Compound  Symmetry  Case  Method  Remark  Result  measured
Mg4Zn3O7  C2/m  N substituting for O (site 4 of 4), 1 in 21  SevenNet-0 (machine-learned potential)  -  substitution energy 4.16 eV  -
CaAg  -  (001) film, about 14 Å thick  DFT-r2SCAN  -  mean density of states in a window of roughly ±0.2 eV centred on E$_F$ 0.595 states/eV per atom  -
GeSiCSn  Pm  -  vdW-DF-cx  -  mean density of states in a window of roughly ±0.4 eV centred on E$_F$ 0.094 states/eV per atom  -
MnFePtNi$_9$  P4mm  -  DFT-r2SCAN  -  mean density of states in a window of roughly ±0.4 eV centred on E$_F$ 0.839 states/eV per atom; spin polarization near the Fermi level -57.95 %; largest local spin magnetic moment μ$_{spin}$ 3.700 μ_B  -
SnGe6Pb  P3m1  -  DFT (LDA)  -  mean density of states in a window of roughly ±0.4 eV centred on E$_F$ 0.128 states/eV per atom  -
CuAlTe2  I-42d  (110) surface, 10.8 Å film  DFT-HSE06  -  calculated bandgap 1.69 eV  bulk CuAlTe2 (I-42d): band gap = 2.06 eV (approximate)
Na$_8$Li$_4$Mn$_2$BrCl$_{15}$  P$\bar{4}$m2  -  DFT-PBE  -  largest local spin magnetic moment μ$_{spin}$ 4.373 μ_B  -
BiSbTe$_3$  Cm  neutral antisite Bi on the Te sublattice (site 2 of 9), 40-atom simulation cell  PBE+D3(BJ)  -  mean outward displacement of first-shell atoms from the defect site -0.018 Å; greatest distance moved by any host atom 0.059 Å  -
Ta$_2$NbGe$_6$  C222  (0 0 1) slab, 6.8 Å thick layer  r2SCAN+SOC  -  mean density of states in a window of roughly ±0.2 eV centred on E$_F$ 0.847 states/eV per atom  -
ruthenium metal (Ru)  -  (0001) slab, 8.6 Å thick layer  PET-OMat-S (machine-learned potential)  -  surface energy γ 2.47 J/m^2  -
gold (Au)  -  Fe substitutional, 1 out of 27  PW91  -  spin polarization near the Fermi level -30.77 %; total spin magnetic moment of the cell 2.736 μ_B; largest local spin magnetic moment μ$_{spin}$ 2.845 μ_B  -
LiGe$_2$N$_3$  Cmc2$_1$  Sb substituting for Ge, 1 out of 12  TPSS  -  total spin magnetic moment of the cell 0.926 μ_B; largest local spin magnetic moment μ$_{spin}$ 0.204 μ_B  -
HfPdSi  Pnma  (010) surface, 3.9 Å film  AM05  -  work function Φ 4.26 eV  -
Sc$_3$AlInN$_5$  Cm  -  DFT-PBEsol  -  average nearest-neighbor distance around In (CN = 6) 2.285 Å; average nearest-neighbor distance around Al (CN = 6) 2.142 Å  -
ordered Sn$_{0.2}$Si$_{0.3}$Ge$_{0.5}$  I$\bar{4}$m2  -  DFT-PBE  -  calculated HOMO-LUMO gap 0.132 eV  -
TiNiSi$_4$  R$\bar{3}$m  (11$\bar{2}$0) slab, 5.5 Å thick layer  DFT-PBE  -  average nearest-neighbour interatomic distance 2.351 Å; film thickness (nucleus to nucleus) 3.821 Å; minimum atomic pair distance r$_{min}$ 2.281 Å  -
HfZrTi2Se8  P2/m  P substituting for Se (site 3 of 4), 1 in 16  PBE+D3(BJ)  -  mean density of states in a window of roughly ±0.4 eV centred on E$_F$ 0.292 states/eV per atom  -
Zn2SSe  P3m1  (11-20) surface, 5.8 Å film  DFT-PBEsol  -  ionization potential 6.07 eV  -
ordered Mg$_{0.5}$Zn$_{0.5}$O  R3m  (11$\bar{2}$0) slab, 6.5 Å thick layer  DFT-PBE  -  ionization potential 5.60 eV  -
wurtzite AlSb  P63mc  (10-10) surface, 7.5 Å film  HSE06@PBE  -  ionization potential 5.21 eV  AlSb (phase not stated): ionisation energy = 5.22 eV (photothreshold)
ordered Ge$_{0.5}$Si$_{0.5}$O$_2$  Pmn2$_1$  (1 0 0) slab, 7.0 Å thick layer  DFT-PBEsol  -  ionization potential 6.95 eV  -
tetragonal zirconium trialuminide  -  (1 0 0) slab, 6.0 Å thick layer  DFT-PBEsol  -  mean density of states in a window of roughly ±0.2 eV centred on E$_F$ 0.707 states/eV per atom  -
In3TeSeS  P3m1  (11-20) surface, 6.2 Å film  DFT-PBE  -  mean density of states in a window of roughly ±0.2 eV centred on E$_F$ 0.189 states/eV per atom  -
Pd$_2$BiSb  P$\bar{6}$m2  (11$\bar{2}$0) slab, 10.5 Å thick layer  DFT-PBEsol  -  calculated bandgap 0.00 eV  -
MoSi$_4$C$_5$  P3m1  neutral vacancy on the C sublattice (site 5 of 5), 40-atom supercell, elemental reference states  DFT (LDA)  doubtful: it includes the strain energy of another functional's geometry  E$_f$ 0.95 eV  -
Zn$_2$SO  P4/mmm  (1 1 0) slab, 7.1 Å thick layer  DFT-PBEsol  -  calculated bandgap 0.45 eV  ZnO0.5S0.5 (alloy): band gap = 2.6 eV (films by pulsed laser deposition and ALD)
Ba$_2$MnCoO$_6$  P$\bar{3}$m1  -  DFT-PBEsol  doubtful  volume per atom 12.8 A^3/atom  -
GaBSb$_2$  P3m1  (11$\bar{2}$0) slab, 4.0 Å thick layer  DFT-PBEsol  -  average nearest-neighbour interatomic distance 2.287 Å; film thickness (nucleus to nucleus) 2.892 Å; minimum atomic pair distance r$_{min}$ 2.181 Å  -
wurtzite CdSe  P63mc  (10-10) surface, 14.9 Å film  DFT-PBEsol  -  average nearest-neighbour interatomic distance 2.602 Å; film thickness (nucleus to nucleus) 12.95 Å; minimum atomic pair distance r$_{min}$ 2.524 Å  -
ordered Si$_{0.5}$Ge$_{0.5}$  R$\bar{3}$m  (10$\bar{1}$0) slab, 4.6 Å thick hydrogen-passivated film  HSE06@PBE  -  ionization potential 5.52 eV  -
Ga4AlP5  R3m  (11-20) surface, 7.6 Å film  DFT-PBEsol  -  ionization potential 5.49 eV  -
CoNi2Si6  I4/mmm  (100) surface, 3.8 Å film  DFT-PBE  -  work function Φ 4.44 eV  -